* InGaAl4P6 in P1, triclinic: PET-OMAD-S (machine-learned potential) shear modulus (Hill average) 39.44 GPa, Young's modulus (Hill average) 101.5 GPa, highest zone-centre vibration of the computed cell 438.9 cm⁻¹, energy of mixing from InAl2P3 and GaAl2P3 in the Cc structure 4.220 meV/atom, Poisson's ratio (Hill average) 0.286, Vickers hardness (empirical estimate) 5.956 GPa
* VTa3NbC5 in R3m, rhombohedral: PET-OMat-S (machine-learned potential) shear modulus (Hill average) 180.1 GPa, Young's modulus (Hill average) 450.7 GPa, elastic constant C11 528.1 GPa, elastic constant C12 176.1 GPa, elastic constant C13 201.7 GPa, elastic constant C33 503.0 GPa
* Li2BeGe in Imm2, orthorhombic: SevenNet-l3i5 (machine-learned potential) shear modulus (Hill average) 30.94 GPa, Young's modulus (Hill average) 81.36 GPa, elastic constant C11 105.5 GPa, elastic constant C12 56.98 GPa, elastic constant C44 36.42 GPa, Poisson's ratio (Hill average) 0.315
* AgZn2GaS2Se2 in Cm, monoclinic: PBEsol shear modulus (Hill average) 23.76 GPa, Young's modulus (Hill average) 63.61 GPa, Poisson's ratio (Hill average) 0.339, longitudinal speed of sound in a polycrystal 4.387 km/s, transverse speed of sound in a polycrystal 2.167 km/s, elastic Debye temperature 259.4 K
* SbAsP6 in R3, rhombohedral: PET-OMat-S (machine-learned potential) shear modulus (Hill average) 20.62 GPa, Young's modulus (Hill average) 50.78 GPa, elastic constant C11 51.37 GPa, elastic constant C12 17.99 GPa, elastic constant C13 20.00 GPa, elastic constant C33 67.46 GPa
* Sc4Te3Se in Pm-3m: PET-OMat-S (machine-learned potential) shear modulus (Hill average) 23.66 GPa, Young's modulus (Hill average) 63.24 GPa, highest zone-centre vibration of the computed cell 215.7 cm⁻¹, Poisson's ratio (Hill average) 0.336, longitudinal speed of sound in a polycrystal 4.200 km/s, transverse speed of sound in a polycrystal 2.085 km/s
* Pd4Cu3Ga2 in P-3m1, trigonal: PET-OMat-S (machine-learned potential) shear modulus (Hill average) 39.34 GPa, Young's modulus (Hill average) 108.4 GPa, elastic constant C11 236.1 GPa, elastic constant C12 122.0 GPa, elastic constant C13 96.87 GPa, elastic constant C33 232.2 GPa
* Ba2UMnS6 in Fm-3m, cubic: PBEsol shear modulus (Hill average) 29.58 GPa, Young's modulus (Hill average) 77.23 GPa, elastic constant C11 115.6 GPa, elastic constant C12 41.38 GPa, elastic constant C44 25.41 GPa, highest zone-centre vibration of the computed cell 382.8 cm⁻¹